First-principles data

At the MACE-MPA-0 (machine-learned potential) level, RhMnTe (space group F-43m) shows a GH of 35.09 GPa, a polycrystalline Young's modulus (Hill) of 95.90 GPa, an elastic constant C11 of 157.5 GPa, an elastic constant C12 of 101.0 GPa, an elastic constant C44 of 40.55 GPa and a Poisson's ratio from the Hill-averaged bulk and shear moduli of 0.367.
According to MACE-MPA-0 (machine-learned potential), ZnCdMgO3 (space group P3m1) has a GH of 31.10 GPa, a polycrystalline Young's modulus (Hill) of 84.79 GPa, an elastic constant C11 of 153.0 GPa, an elastic constant C12 of 72.84 GPa, an elastic constant C13 of 71.68 GPa and an elastic constant C33 of 196.2 GPa.
According to PET-OMat-S (machine-learned potential), GaAlIn2Te4 (space group P1) has a GH of 7.08 GPa, a polycrystalline Young's modulus (Hill) of 17.61 GPa, a Poisson's ratio from the Hill-averaged bulk and shear moduli of 0.244, a longitudinal wave speed cL in a polycrystal of 2.002 km/s, an aggregate shear-wave velocity VS of 1.164 km/s and a ΘD (elastic) of 119.6 K.
According to PET-OMAD-S (machine-learned potential), CaIrN (space group P42/mmc) (remark: doubtful: it relaxed to a cell whose proportions differ from the given one's by over 8%) has a GH of 69.56 GPa, a polycrystalline Young's modulus (Hill) of 177.8 GPa, an elastic constant C11 of 421.1 GPa, an elastic constant C12 of 88.32 GPa, an elastic constant C13 of 66.16 GPa and an elastic constant C33 of 123.8 GPa.
At the rVV10 level, Li2H6S3O (space group Cm) shows a GH of 4.61 GPa, a polycrystalline Young's modulus (Hill) of 12.31 GPa, a highest Γ-point phonon frequency of the simulation cell of 3650 1/cm and a Poisson's ratio from the Hill-averaged bulk and shear moduli of 0.337.
At the PET-MAD-S 1.6 (machine-learned potential) level, ZnCaGe (space group F-43m) shows a GH of 24.29 GPa, a polycrystalline Young's modulus (Hill) of 63.80 GPa, an elastic constant C11 of 102.4 GPa, an elastic constant C12 of 34.25 GPa, an elastic constant C44 of 19.31 GPa and a Poisson's ratio from the Hill-averaged bulk and shear moduli of 0.313.
At the SevenNet-0 (machine-learned potential) level, YNiSe (space group Amm2) shows a GH of 31.62 GPa, a polycrystalline Young's modulus (Hill) of 87.71 GPa, a highest Γ-point phonon frequency of the simulation cell of 302.3 1/cm, a Poisson's ratio from the Hill-averaged bulk and shear moduli of 0.387, a longitudinal wave speed cL in a polycrystal of 4.980 km/s and an aggregate shear-wave velocity VS of 2.140 km/s.
At the PET-OMat-S (machine-learned potential) level, ZnTi3C (space group Pm-3m) shows a GH of 104.8 GPa, a polycrystalline Young's modulus (Hill) of 253.0 GPa, an elastic constant C11 of 322.3 GPa, an elastic constant C12 of 55.02 GPa, an elastic constant C44 of 88.99 GPa and a Poisson's ratio from the Hill-averaged bulk and shear moduli of 0.207.
At the PET-OMAD-S (machine-learned potential) level, RhPt2 (space group P-3m1) shows a GH of 95.00 GPa, a polycrystalline Young's modulus (Hill) of 254.9 GPa, an elastic constant C11 of 410.8 GPa, an elastic constant C12 of 210.4 GPa, an elastic constant C13 of 186.1 GPa and an elastic constant C33 of 423.4 GPa.
According to DFT (LDA), TlYTe2 (space group R3m) has a GH of 20.49 GPa, a polycrystalline Young's modulus (Hill) of 52.43 GPa, an elastic constant C11 of 60.61 GPa, an elastic constant C12 of 24.27 GPa, an elastic constant C13 of 28.87 GPa and an elastic constant C33 of 74.42 GPa.
According to Stillinger-Weber (force field), Hg4ZnS2Te3 (space group R3m) has a GH of 16.91 GPa, a polycrystalline Young's modulus (Hill) of 45.70 GPa, an elastic constant C11 of 71.36 GPa, an elastic constant C12 of 38.72 GPa, an elastic constant C13 of 38.99 GPa and an elastic constant C33 of 85.26 GPa.
According to MACE-MPA-0 (machine-learned potential), Ag5Li (space group Pmmm) has a GH of 21.88 GPa, a polycrystalline Young's modulus (Hill) of 59.27 GPa, a Poisson's ratio from the Hill-averaged bulk and shear moduli of 0.354, a longitudinal wave speed cL in a polycrystal of 3.364 km/s, an aggregate shear-wave velocity VS of 1.598 km/s and a ΘD (elastic) of 205.6 K.
At the DFT (r2SCAN) level, Sn2GeSe3 (space group P3m1) shows a GH of 18.17 GPa, a polycrystalline Young's modulus (Hill) of 45.69 GPa, an elastic constant C11 of 83.27 GPa, an elastic constant C12 of 23.00 GPa and an elastic constant C13 of 22.40 GPa.
At the MACE-MPA-0 (machine-learned potential) level, Mg2AlNbO6 (space group R3) shows a GH of 84.98 GPa, a polycrystalline Young's modulus (Hill) of 218.4 GPa, an elastic constant C11 of 313.6 GPa, an elastic constant C12 of 122.9 GPa, an elastic constant C13 of 95.30 GPa and an elastic constant C33 of 275.9 GPa.
At the PET-MAD-S 1.6 (machine-learned potential) level, Al5N2As3 (space group R3m) shows a GH of 46.00 GPa, a polycrystalline Young's modulus (Hill) of 118.5 GPa, an elastic constant C11 of 140.4 GPa, an elastic constant C12 of 57.71 GPa, an elastic constant C13 of 58.35 GPa and an elastic constant C33 of 229.2 GPa.
According to DFT (PBEsol), AuFrS (space group Cmcm) has a GH of 4.71 GPa, a polycrystalline Young's modulus (Hill) of 12.75 GPa, a Poisson's ratio from the Hill-averaged bulk and shear moduli of 0.353, a longitudinal wave speed cL in a polycrystal of 1.772 km/s and an aggregate shear-wave velocity VS of 0.844 km/s.
At the PET-MAD-S 1.6 (machine-learned potential) level, AgRaSF (space group P4/nmm) shows a GH of 18.01 GPa, a polycrystalline Young's modulus (Hill) of 48.16 GPa, an elastic constant C11 of 86.31 GPa, an elastic constant C12 of 27.26 GPa, an elastic constant C13 of 39.62 GPa and an elastic constant C33 of 60.73 GPa.
At the PET-OMAD-S (machine-learned potential) level, AlHf2TaB8 (space group P6/mmm) shows a GH of 121.5 GPa, a polycrystalline Young's modulus (Hill) of 309.4 GPa, an elastic constant C11 of 553.0 GPa, an elastic constant C12 of 72.73 GPa, an elastic constant C13 of 104.7 GPa and an elastic constant C33 of 395.5 GPa.
At the MACE-MPA-0 (machine-learned potential) level, Mg3CaH4P4 (space group P2) (remark: doubtful: it relaxed to a cell whose proportions differ from the given one's by over 8%) shows a GH of 9.87 GPa, a polycrystalline Young's modulus (Hill) of 25.82 GPa, a Poisson's ratio from the Hill-averaged bulk and shear moduli of 0.308, a longitudinal wave speed cL in a polycrystal of 4.422 km/s, an aggregate shear-wave velocity VS of 2.331 km/s and a ΘD (elastic) of 294.2 K.
According to rVV10, GeSSe (space group P-3m1) has a GH of 16.62 GPa, a polycrystalline Young's modulus (Hill) of 43.55 GPa, an elastic constant C11 of 105.2 GPa, an elastic constant C12 of 43.29 GPa, an elastic constant C13 of 20.96 GPa and an elastic constant C33 of 32.44 GPa.
At the MACE-MPA-0 (machine-learned potential) level, LaPt2Sn2 (space group I4/mmm) shows a GH of 14.98 GPa, a polycrystalline Young's modulus (Hill) of 42.55 GPa, an elastic constant C11 of 117.4 GPa, an elastic constant C12 of 56.93 GPa, an elastic constant C13 of 90.20 GPa and an elastic constant C33 of 106.0 GPa.
At the PET-MAD-S 1.6+D3(BJ) (machine-learned potential) level, SbScF6 (space group R-3) (remark: doubtful: it relaxed to a cell whose proportions differ from the given one's by over 8%) shows a GH of 16.78 GPa, a polycrystalline Young's modulus (Hill) of 38.77 GPa, an elastic constant C11 of 33.92 GPa, an elastic constant C12 of -2.83 GPa, an elastic constant C13 of 21.69 GPa and an elastic constant C33 of 59.47 GPa.
According to hybrid DFT (HSE06), BaPt (space group R-3m) has a GH of 5.45 GPa, a polycrystalline Young's modulus (Hill) of 15.01 GPa, an elastic constant C11 of 51.96 GPa, an elastic constant C12 of 37.34 GPa, an elastic constant C13 of 3.71 GPa and an elastic constant C33 of 22.92 GPa.
At the SevenNet-0 (machine-learned potential) level, PdMn2Sc3 (space group P4/mmm) (remark: doubtful: it relaxed to a cell whose proportions differ from the given one's by over 8%) shows a GH of 21.87 GPa, a polycrystalline Young's modulus (Hill) of 60.31 GPa, an elastic constant C11 of 113.5 GPa, an elastic constant C12 of 64.32 GPa, an elastic constant C13 of 69.70 GPa and an elastic constant C33 of 113.4 GPa.